Calculated properties

HISS predicts that a free-standing 2D crystal of SnTe2Zn (remark: doubtful) has an electron affinity of 4.59 eV.

PBEsol predicts that a (010)-oriented Mg2O3Zn surface (#40) (11.9 Å film) has an electron affinity of 3.52 eV.

r²SCAN+D3(BJ)+SOC predicts that a free-standing 2D crystal of Br6Ga2Ra (#146) (1 layer) has an electron affinity of 3.15 eV.

r²SCAN+D3(BJ) predicts that Se substituting for Br in a sheet of Sc2O2ClBr (1 in 4) (remark: doubtful) has an electron affinity of 6.40 eV.

HISS+SOC predicts that a free-standing 2D crystal of Te2W has an electron affinity of 3.54 eV.

HSE06 predicts that a (10-10)-oriented slab of Cd3MgS6Zn2 (about 12 Å thick ({11-20} on the underlying hexagonal axes), with Te for the outermost S) has an electron affinity of 3.39 eV.

HSE06 predicts that a (010)-oriented Ba2BiNbO6 surface (#12) (9.0 Å film) has an electron affinity of 3.12 eV.

LDA gives the (001) surface of pyrite-type PbO2 (Pa-3) (5.4 Å film) an electron affinity of 7.10 eV.